When NaCl-type lanthanum monoxide (under biaxial strain of +3% in the (001) plane, other dimensions fixed) is calculated with HSE06, the computed band-gap energy is 0.0 eV. When unstrained LaO (NaCl type, Fm-3m) is measured, the band gap is 0 eV (metallic, no gap).

When monoclinic Sn2VI6 (C2/m) is calculated with LC-ωPBE, the highest spin magnetic moment among all atomic sites is 2.831 μB.

When tetragonal Li2MgSiTe4 (I-42m) (+2% strain along the [100] axis, no transverse cell relaxation) is calculated with r2SCAN, the E_strained − E_unstrained is 1.622 meV per atom and the uniaxial stress (tension positive) is 0.852 GPa.

We ran HSE06 on cubic ZnCaNa2F6 (Fm-3m) and found that its electron effective mass is 0.57 m_0.

When trigonal SnNbSeTe3 (P3m1) is calculated with r²SCAN+rVV10, the lowest zone-center optical phonon frequency (negative if imaginary) is 11.51 cm^-1.

When rhombohedral Al2In3P3Sb2 (R3m) is calculated with PET-OMat-S (machine-learned potential), the elastic stiffness coefficient c44 is 24.35 GPa, the ν_VRH is 0.279, the empirical Vickers hardness estimate is 4.050 GPa, the speed of sound (longitudinal, polycrystalline) is 4.466 km/s, the aggregate shear-wave velocity VS is 2.472 km/s and the elastic Debye temperature θD is 270.6 K.

We ran PET-MAD-S 1.6 (machine-learned potential) on rhombohedral AlB3As4 (R3m) (at a pressure of 5 GPa) (remark: without LO-TO splitting) and found that its top zone-centre optical mode is 698 cm^-1.

When monoclinic YInSc4N6 (C2/m) is calculated with PBEsol, the lowest zone-center optical phonon frequency (negative if imaginary) is 133.0 cm^-1, the average ε∞ is 10.01, the lattice thermal conductivity (κxx + κyy + κzz)/3 at 300 K is 9.478 W/m·K, the mean phonon thermal conductivity κph at 300 K, excluding phonon-isotope scattering is 9.483 W/m·K and the n∞ (orientational average) is 3.164.

When tetragonal GaNi2Co (P4/mmm) (-3% strain along the [001] axis, no transverse cell relaxation) is calculated with HSE06, the computed band-gap energy is 0.0 eV.

When cubic MnSr2SO6 (Fm-3m) is calculated with PBEsol (remark: not the ground state), the GH is 82.08 GPa, the Hill Young's modulus EH is 209.5 GPa, the highest spin magnetic moment among all atomic sites is 4.133 μB, the ν_VRH is 0.276, the speed of sound (longitudinal, polycrystalline) is 6.986 km/s and the aggregate shear-wave velocity VS is 3.885 km/s.

We ran PBEsol on monoclinic BeMgCd4S2Se4 (Cm) and found that its hole eff. mass (directional harmonic avg.) is 0.300 m_0, its GH is 18.20 GPa, its Hill Young's modulus EH is 49.29 GPa, its ω_max(Γ) of the simulation cell is 531.8 cm^-1, its alloy formation enthalpy from the P3m1 parent compounds Cd2BeSSe2 and Cd2MgSSe2 is -2.175 meV per atom and its ν_VRH is 0.354.

We ran PBEsol on orthorhombic GaInCu2Se2S2 (Fmm2) and found that its lowest zone-center optical phonon frequency (negative if imaginary) is 58.75 cm^-1.